Simulation summary

| Compound | Case | Theory | Remark | Result |
|---|---|---|---|---|
| hydroxylated α-Al2O3(0001), with 15.3 bridging OH per nm² | C atom (in a molecule with no bond to the surface; bonded to 3 H and C; one of 3 alike) of intact adsorbed dicobalt hexacarbonyl tert-butylacetylene, coverage 0.73 per nm² | HSE06 ΔSCF on r2SCAN+rVV10 geometries | its lab check passed, but had no case like this | core-level C 1s binding energy (from the vacuum level of the adsorbate-free surface, calibrated to one measured line) 289.46 eV |
| clean Mo(110) surface | C atom (bonded to H, 2 C and Mo; one of 4 alike) of intact adsorbed Mo(C6H6)2, coverage 0.89 per nm² | PBEsol ΔSCF on r2SCAN+rVV10 geometries | its lab check passed, but had no case like this; partly dissociated, with a bond stretched by over 18% | core-level C 1s binding energy (from the Fermi level, calibrated to one measured line) 284.14 eV |
| hydroxylated wurtzite ZnO(0001) surface with 5.6 OH per nm² in bridge sites | C atom (in C5H13InNO; bonded to 3 H and N; one of 2 alike) of the adsorbed product of the step O-InMe(dmp)* + H2O → O-In(OH)(dmp)* + CH4 (earlier: InMe2(dmp) binds at O-H and loses Me as CH4; dmp = 3-dimethylaminopropyl), coverage 0.92 per nm² | PBEsol ΔSCF on r2SCAN+rVV10 geometries | its lab check passed, but had no case like this; the slab has an unscreened polarization field; the slab's own field lowers the top's lines by roughly 0.2 eV against the substrate's; the product may have lower forms | core-level C 1s binding energy (from the vacuum level of the adsorbate-free surface, calibrated to one measured line) 289.26 eV |
| clean Ru(0001) surface | C atom (bonded to H and 2 C, and to Ru of the surface; one of 4 alike) of intact adsorbed NiCp2, coverage 0.99 per nm² | RPBE ΔSCF on r2SCAN+rVV10 geometries | its lab check passed, but had no case like this; partly dissociated, with a bond stretched by over 18% | core-level C 1s binding energy (from the Fermi level, calibrated to one measured line) 283.91 eV |
| clean Ir(111) surface | C atom (bonded to 3 H and C; one of 3 alike) of intact adsorbed dicobalt hexacarbonyl tert-butylacetylene, coverage 0.63 per nm² | RPBE ΔSCF on r2SCAN+rVV10 geometries | its lab check passed, but had no case like this; partly dissociated, with a bond stretched by over 18%; at best metastable, as a reacted form is lower | core-level C 1s binding energy (from the Fermi level, calibrated to one measured line) 283.49 eV |
| O-terminated TiN(111) (1 ML of O on the sites of the next N layer, with H on one third of the O atoms) | C atom (in C12H35HfN4; bonded to 3 H and C; one of 4 alike) of reacted Hf(NEtMe)4 (turned into C12H35HfN4 (with H3 from the slab, on O)), coverage 0.62 per nm² | RPBE ΔSCF on r2SCAN+rVV10 geometries | its lab check passed, but had no case like this; an idealized termination; other products may be lower; the hole is probably overscreened in this small cell | core-level C 1s binding energy (from the Fermi level, calibrated to one measured line) 286.32 eV |
| uncovered (100) face of Si0.5Ge0.5, reconstructed into asymmetric dimers with primitive (2×2) periodicity | C atom (bonded to 2 H and C, and to Si of the surface) of intact adsorbed C2H4, coverage 0.82 per nm² | r2SCAN ΔSCF on r2SCAN+rVV10 geometries | one random arrangement of the alloy | core-level C 1s binding energy (from the vacuum level of the adsorbate-free surface, calibrated to one measured line) 288.74 eV |
| bare monoclinic HfO2(001) | C atom (bonded to 3 H and Al; one of 2 alike) of intact adsorbed AlMe2Cl, coverage 0.95 per nm² | HSE06 ΔSCF on r2SCAN+rVV10 geometries | its lab check passed, but had no case like this; the surface is metastable, as it has a lower form; a bond of the surface opens | core-level C 1s binding energy (from the vacuum level of the adsorbate-free surface, calibrated to one measured line) 288.38 eV |